formula, space group, case, functional, remark, result
one Fe atom on free-standing monolayer 1T-TiS2 with one S vacancy in the upper face, -, -, r2SCAN+rVV10, this method missed its lab check, "binding strength at the deepest site, measured from the isolated atom (positive if bound) 4.08 eV; energy of the transition state for crossing the sheet, with the free atom as zero -2.39 eV; E_f at the lowest-energy site (μ_Fe = bulk Fe) 0.81 eV; ΔETS for passing through the sheet (ref. bulk Fe) 2.49 eV; relative energy of the deepest site (zero: adatom on pristine sheet) 0.19 eV; energy difference between the penetration transition state and an adatom on the pristine sheet, positive if the transition state is higher 1.87 eV"
"1T-TiS2 monolayer, free-standing, with adjacent upper-face and lower-face S vacancies at minimum separation and one Pt atom", -, -, r2SCAN+rVV10, this method missed its lab check; the empty opening is metastable, "binding strength at the deepest site, measured from the isolated atom (positive if bound) 5.75 eV; energy of the transition state for crossing the sheet, with the free atom as zero -4.81 eV; E_f at the lowest-energy site (μ_Pt = bulk Pt) 0.36 eV; ΔETS for passing through the sheet (ref. bulk Pt) 1.30 eV; relative energy of the deepest site (zero: adatom on pristine sheet) -1.06 eV; energy difference between the penetration transition state and an adatom on the pristine sheet, positive if the transition state is higher -0.12 eV"
"one Co atom on free-standing nanoporous graphene with a pore made by removing one carbon hexagon, its 6 rim atoms replaced by N", -, -, RPBE on r2SCAN+rVV10 geometries, the same calculation in r2SCAN+rVV10 missed its lab check, "binding strength at the deepest site, measured from the isolated atom (positive if bound) 3.65 eV; relative energy of the deepest site (zero: adatom on pristine sheet) -3.51 eV"
one Pd atom on substrate-free graphene with a complex of one C vacancy and 3 N substitutionals on its rim sites, -, -, RPBE on r2SCAN+rVV10 geometries, the same calculation in r2SCAN+rVV10 missed its lab check, "binding strength at the deepest site, measured from the isolated atom (positive if bound) 1.76 eV; energy of the transition state for crossing the sheet, with the free atom as zero 1.17 eV; relative energy of the deepest site (zero: adatom on pristine sheet) -1.11 eV; energy difference between the penetration transition state and an adatom on the pristine sheet, positive if the transition state is higher 1.82 eV"
Cu (copper), "Fm-3m, cubic", "interstitial-substitutional N-P pair (P on the Cu site), 108-site supercell, 1.67 Å apart, sharing no host neighbours, N beside 4 Cu", r²SCAN, not checked against measurements, binding energy (positive for attraction) 0.471 eV
one Co atom on free-standing pristine monolayer 1H-MoTe2, -, -, HSE06+rVV10 on r2SCAN+rVV10 geometries, the same calculation in r2SCAN+rVV10 missed its lab check, "binding strength at the deepest site, measured from the isolated atom (positive if bound) 2.48 eV; energy of the transition state for crossing the sheet, with the free atom as zero 0.05 eV"
single Al atom on suspended h-BN monolayer with a tetravacancy centred on one N whose 6 edge atoms are substituted by O, -, -, RPBE on r2SCAN+rVV10 geometries, the same calculation in r2SCAN+rVV10 missed its lab check, "binding strength at the deepest site, measured from the isolated atom (positive if bound) 0.01 eV; energy of the transition state for crossing the sheet, with the free atom as zero 0.83 eV; relative energy of the deepest site (zero: adatom on pristine sheet) -0.05 eV; energy difference between the penetration transition state and an adatom on the pristine sheet, positive if the transition state is higher 0.78 eV"
"free-standing monolayer h-BN with a four-atom hole (one N and its three neighbours) whose 6 rim atoms each carry one H, plus one adsorbed Rh atom", -, -, rev-vdW-DF2 on r2SCAN+rVV10 geometries, the same calculation in r2SCAN+rVV10 missed its lab check, "binding strength at the deepest site, measured from the isolated atom (positive if bound) 1.55 eV; energy of the transition state for crossing the sheet, with the free atom as zero -1.10 eV; relative energy of the deepest site (zero: adatom on pristine sheet) -0.22 eV; energy difference between the penetration transition state and an adatom on the pristine sheet, positive if the transition state is higher 0.23 eV"
one Al atom on free-standing monolayer 1H-NbS2 with one S vacancy in the upper face, -, -, rev-vdW-DF2, the same calculation in r2SCAN+rVV10 missed its lab check, "binding strength at the deepest site, measured from the isolated atom (positive if bound) 3.54 eV; energy of the transition state for crossing the sheet, with the free atom as zero -1.19 eV; E_f at the lowest-energy site (μ_Al = bulk Al) -0.20 eV; ΔETS for passing through the sheet (ref. bulk Al) 2.15 eV; relative energy of the deepest site (zero: adatom on pristine sheet) 0.28 eV; energy difference between the penetration transition state and an adatom on the pristine sheet, positive if the transition state is higher 2.63 eV"
Al (aluminum), "Fm-3m, cubic", "pair of substitutional copper (replacing aluminum) and interstitial nitrogen atoms, 108-site supercell", r²SCAN, not checked against measurements; may not be converged with the k-mesh, binding energy of the lowest-energy configuration found (positive = attractive) 0.023 eV
single Nb atom on suspended h-BN monolayer with a tetravacancy centred on one N whose 6 edge atoms are substituted by O, -, -, r2SCAN+rVV10, this method missed its lab check, "binding strength at the deepest site, measured from the isolated atom (positive if bound) 0.86 eV; E_f at the lowest-energy site (μ_Nb = bulk Nb) 5.90 eV; relative energy of the deepest site (zero: adatom on pristine sheet) 0.07 eV"
Ru (ruthenium metal), "P63/mmc, hexagonal", "pair of C atoms occupying interstitial sites, 96-site supercell, 3.51 Å apart, sharing 1 host neighbour, each C beside 6 Ru", PBEsol on rescaled r2SCAN geometries, not checked against measurements; may not be converged with the cell's size, binding energy (positive for attraction) -0.085 eV
Rh, Fm-3m, "C-C pair (interstitial C), 108-site supercell, 4.67 Å apart, sharing no host neighbours, each C beside 6 Rh", RPBE on rescaled r2SCAN geometries, not checked against measurements, binding energy (positive for attraction) -0.020 eV
"one Sb atom on free-standing nanoporous graphene with a pore made by removing one carbon hexagon, its 6 rim atoms replaced by O", -, -, rev-vdW-DF2 on r2SCAN+rVV10 geometries, the same calculation in r2SCAN+rVV10 missed its lab check, "binding strength at the deepest site, measured from the isolated atom (positive if bound) 0.21 eV; energy of the transition state for crossing the sheet, with the free atom as zero 0.89 eV; relative energy of the deepest site (zero: adatom on pristine sheet) -0.03 eV; energy difference between the penetration transition state and an adatom on the pristine sheet, positive if the transition state is higher 1.07 eV"
single Y atom on freestanding 1H-MoSe2 monolayer with one Se vacancy in the top Se layer, -, -, r2SCAN+rVV10, this method missed its lab check, "binding strength at the deepest site, measured from the isolated atom (positive if bound) 5.86 eV; energy of the transition state for crossing the sheet, with the free atom as zero -0.88 eV; E_f at the lowest-energy site (μ_Y = bulk Y) -1.52 eV; ΔETS for passing through the sheet (ref. bulk Y) 3.45 eV; relative energy of the deepest site (zero: adatom on pristine sheet) -3.70 eV; energy difference between the penetration transition state and an adatom on the pristine sheet, positive if the transition state is higher 1.28 eV"
"one Cu atom on free-standing monolayer h-BN with a 21.8° tilt boundary of pentagons and heptagons, with N-N bonds", -, -, r2SCAN+rVV10, this method missed its lab check, "binding strength at the deepest site, measured from the isolated atom (positive if bound) 0.86 eV; energy of the transition state for crossing the sheet, with the free atom as zero 1.05 eV; E_f at the lowest-energy site (μ_Cu = bulk Cu) 3.28 eV; ΔETS for passing through the sheet (ref. bulk Cu) 5.19 eV; relative energy of the deepest site (zero: adatom on pristine sheet) -0.28 eV; energy difference between the penetration transition state and an adatom on the pristine sheet, positive if the transition state is higher 1.63 eV"
one Sn atom on free-standing graphene with a divacancy whose 4 rim atoms are replaced by N, -, -, HSE06+rVV10 on r2SCAN+rVV10 geometries, the same calculation in r2SCAN+rVV10 missed its lab check, "binding strength at the deepest site, measured from the isolated atom (positive if bound) 5.29 eV; energy of the transition state for crossing the sheet, with the free atom as zero -2.12 eV; relative energy of the deepest site (zero: adatom on pristine sheet) -4.83 eV; energy difference between the penetration transition state and an adatom on the pristine sheet, positive if the transition state is higher -1.66 eV"
Cr adatom on freestanding 1H-MoS2 (monolayer) with one Mo atom substituted by Nb, -, -, r2SCAN+rVV10, this method missed its lab check, "binding strength at the deepest site, measured from the isolated atom (positive if bound) 3.04 eV; energy of the transition state for crossing the sheet, with the free atom as zero 1.18 eV; E_f at the lowest-energy site (μ_Cr = bulk Cr) 0.71 eV; ΔETS for passing through the sheet (ref. bulk Cr) 4.93 eV; relative energy of the deepest site (zero: adatom on pristine sheet) -1.67 eV; energy difference between the penetration transition state and an adatom on the pristine sheet, positive if the transition state is higher 2.55 eV"
"one Al atom on free-standing nanoporous graphene with a pore made by removing one carbon hexagon, its 6 rim atoms replaced by N", -, -, HSE06+rVV10 on r2SCAN+rVV10 geometries, the same calculation in r2SCAN+rVV10 missed its lab check, "binding strength at the deepest site, measured from the isolated atom (positive if bound) 4.21 eV; relative energy of the deepest site (zero: adatom on pristine sheet) -3.08 eV"
"one zirconium atom on an unsupported, defect-free monolayer of 1T-ZrS2", -, -, RPBE on r2SCAN+rVV10 geometries, the same calculation in r2SCAN+rVV10 missed its lab check; may not be converged, "binding strength at the deepest site, measured from the isolated atom (positive if bound) 5.26 eV; energy of the transition state for crossing the sheet, with the free atom as zero -3.10 eV"
one Mg atom on free-standing monolayer 1H-TaS2 with one Ta vacancy, -, -, rev-vdW-DF2, the same calculation in r2SCAN+rVV10 missed its lab check, "binding strength at the deepest site, measured from the isolated atom (positive if bound) 4.80 eV; E_f at the lowest-energy site (μ_Mg = bulk Mg) -3.43 eV; relative energy of the deepest site (zero: adatom on pristine sheet) -2.30 eV"
one Ru atom on free-standing pristine monolayer 1H-WS2, -, -, HSE06+rVV10 on r2SCAN+rVV10 geometries, the same calculation in r2SCAN+rVV10 missed its lab check, "binding strength at the deepest site, measured from the isolated atom (positive if bound) 2.23 eV; energy of the transition state for crossing the sheet, with the free atom as zero 1.78 eV"
single Mn atom on freestanding 1H-NbS2 monolayer with an S divacancy formed by removing the top and bottom S atoms of one column, -, -, r2SCAN+rVV10 on rev-vdW-DF2 geometries, "this method missed its lab check; noisy, as this method makes the sheet falsely magnetic", "binding strength at the deepest site, measured from the isolated atom (positive if bound) 3.69 eV; energy of the transition state for crossing the sheet, with the free atom as zero -1.03 eV; relative energy of the deepest site (zero: adatom on pristine sheet) 0.03 eV; energy difference between the penetration transition state and an adatom on the pristine sheet, positive if the transition state is higher 2.68 eV"
one Pb atom on free-standing monolayer 1H-WS2 with a vacancy of one W and all its six S neighbours, -, -, RPBE on r2SCAN+rVV10 geometries, the same calculation in r2SCAN+rVV10 missed its lab check; the empty opening is metastable, "binding strength at the deepest site, measured from the isolated atom (positive if bound) 6.10 eV; relative energy of the deepest site (zero: adatom on pristine sheet) -5.66 eV"
one Ir atom adsorbed on 2% biaxially tensile-strained free-standing monolayer h-BN with a single B vacancy, -, -, RPBE on r2SCAN+rVV10 geometries, the same calculation in r2SCAN+rVV10 missed its lab check, "binding strength at the deepest site, measured from the isolated atom (positive if bound) 8.49 eV; energy of the transition state for crossing the sheet, with the free atom as zero -6.58 eV; relative energy of the deepest site (zero: adatom on pristine sheet) -8.13 eV; energy difference between the penetration transition state and an adatom on the pristine sheet, positive if the transition state is higher -6.22 eV"
single Ru atom on freestanding 1H-MoS2 monolayer with an S divacancy formed by removing the top and bottom S atoms of one column, -, -, HSE06+rVV10 on r2SCAN+rVV10 geometries, the same calculation in r2SCAN+rVV10 missed its lab check, "binding strength at the deepest site, measured from the isolated atom (positive if bound) 4.55 eV; energy of the transition state for crossing the sheet, with the free atom as zero -1.84 eV; relative energy of the deepest site (zero: adatom on pristine sheet) -2.06 eV; energy difference between the penetration transition state and an adatom on the pristine sheet, positive if the transition state is higher 0.65 eV"
one Cr atom on free-standing monolayer 1H-WSe2 with two neighbouring Se vacancies in the upper face, -, -, HSE06+rVV10 on r2SCAN+rVV10 geometries, the same calculation in r2SCAN+rVV10 missed its lab check, "binding strength at the deepest site, measured from the isolated atom (positive if bound) 2.79 eV; energy of the transition state for crossing the sheet, with the free atom as zero 0.74 eV; relative energy of the deepest site (zero: adatom on pristine sheet) -2.04 eV; energy difference between the penetration transition state and an adatom on the pristine sheet, positive if the transition state is higher 1.49 eV"
single ruthenium atom on free-standing graphene with a V6 hexavacancy (one ring), -, -, RPBE on r2SCAN+rVV10 geometries, the same calculation in r2SCAN+rVV10 missed its lab check, "binding strength at the deepest site, measured from the isolated atom (positive if bound) 7.46 eV; relative energy of the deepest site (zero: adatom on pristine sheet) -6.54 eV"
single Al adatom on a free-standing pristine hexagonal SiO2 bilayer, -, -, rev-vdW-DF2 on r2SCAN+rVV10 geometries, the same calculation in r2SCAN+rVV10 missed its lab check, "binding strength at the deepest site, measured from the isolated atom (positive if bound) 0.19 eV; energy of the transition state for crossing the sheet, with the free atom as zero 0.85 eV"
Co (cobalt), "Fm-3m, cubic", "pair of O atoms occupying interstitial sites, 108-site supercell, 3.66 Å apart, sharing 1 host neighbour, each O beside 6 Co", PBEsol on rescaled r2SCAN geometries, not checked against measurements, binding energy (positive for attraction) -0.078 eV
one W atom adsorbed on 2% biaxially tensile-strained free-standing monolayer h-BN with a single B vacancy, -, -, rev-vdW-DF2 on r2SCAN+rVV10 geometries, the same calculation in r2SCAN+rVV10 missed its lab check, "binding strength at the deepest site, measured from the isolated atom (positive if bound) 10.83 eV; energy of the transition state for crossing the sheet, with the free atom as zero -9.93 eV; relative energy of the deepest site (zero: adatom on pristine sheet) -10.45 eV; energy difference between the penetration transition state and an adatom on the pristine sheet, positive if the transition state is higher -9.54 eV"
"Na single atom on pristine 1H-phase MoS2 monolayer, free-standing", -, -, RPBE on r2SCAN+rVV10 geometries, the same calculation in r2SCAN+rVV10 missed its lab check, "binding strength at the deepest site, measured from the isolated atom (positive if bound) 0.87 eV; energy of the transition state for crossing the sheet, with the free atom as zero 7.28 eV"